Computed values

The (0001) surface of MgNi6Ga8 (space group R-3) (9.6 Å film) was studied in r2SCAN+rVV10, where its DOS within ~0.2 eV of EF equals 0.288 states/eV per atom. Within GGA-PBEsol, the (010) surface of Sc2SiSe (space group Cmcm) (10.4 Å film) is found to have a DOS within ~0.2 eV of EF of 0.461 states/eV per atom. Within HSE, KBiSe₂ (potassium bismuth selenide) (space group R3m) is found to have a formation enthalpy of -0.83 eV per atom. Within vdW-DF-cx, BaSrGeO₄ (space group P2₁/m) (remark: doubtful: it includes the strain energy of another functional's geometry) is found to have a formation enthalpy of -2.74 eV per atom. Al_Sn in zeta-Cu₁₀Sn₃ (space group P6₃/m) (1 in 6) was studied in r²SCAN, where its lattice constant a equals 7.206 angstrom, its c-axis length equals 7.835 angstrom, its average nearest-neighbor distance at the 13-coordinate dopant site equals 2.686 angstrom and its atomic volume change ΔΩ/Ω0 equals -1.847 %. Au_Cu in MgPdCuO₄ (magnesium palladium copper oxide) (space group Imma) (1 in 4) was studied in SCAN+rVV10 (remark: doubtful: it includes the strain energy of another functional's geometry), where its energy of substitution equals 2.78 eV. The (112̄0) surface of Y₄N₃ (yttrium nitride) (space group R3̄m) (5.2 Å film) was studied in r2SCAN+D3(BJ)-ATM, where its vacuum work function equals 2.71 eV. Cl_O (site 1 of 2) in Rh2O3(II)-type ferric oxide (space group Pbcn) (1 in 24) was studied in GGA-PBEsol (remark: doubtful: the moment doesn't fit the electron count, so bands are partly filled on this k-mesh), where its DOS within ~0.4 eV of EF equals 0.831 states/eV per atom, its spin polarization near the Fermi level equals -53.29 %, its net magnetic moment of the simulation cell (spin only) equals 20.47 μ_B and its largest local spin magnetic moment μ_spin equals 3.237 μ_B. Within r²SCAN, Nb_Mo in intermetallic W₂MoAl (space group Ama2) (1 in 8) is found to have a DOS within ~0.4 eV of EF of 0.365 states/eV per atom. Within optB88-vdW, intermetallic Pd₅Sn (space group C2/m) is found to have a DOS within ~0.4 eV of EF of 0.780 states/eV per atom. Within HSE, a neutral vanadium antisite on the tantalum site (site 2 of 3) in VTaC₂ (vanadium tantalum carbide) (space group P4mm) (48-atom cell) is found to have a DOS within ~0.4 eV of EF of 0.323 states/eV per atom. Ge_Al in intermetallic Co₄PtNiAl₂ (space group C2/m) (1 in 8) was studied in MACE-MPA-0 (machine-learned potential), where its energy of substitution equals 0.81 eV. Within r2SCAN+D3(BJ)-ATM, a neutral Mg vacancy in Mg3Rh3Ge (space group R-3m) (28-atom cell, from the pure elements) (remark: doubtful: it includes the strain energy of another functional's geometry) is found to have a defect formation energy of 2.63 eV. Ga_In (site 2 of 2) in InAl₂As₃ (indium aluminum arsenide) (space group P1) (1 in 4) was studied in GW (G₀W₀@r2SCAN), where its calculated largest gap near EF equals 1.878 eV and its calculated HOMO-LUMO gap equals 1.878 eV. Within GGA-PBEsol, intermetallic Ta₈NiPt₃ (space group P422) is found to have a formation enthalpy of -0.39 eV per atom. Ni_Ag in AgBC₄N₄ (silver tetracyanoborate) (space group P4̄3m) (1 in 4) was studied in r²SCAN, where its net magnetic moment of the simulation cell (spin only) equals 1 μ_B and its largest local spin magnetic moment μ_spin equals 1.005 μ_B.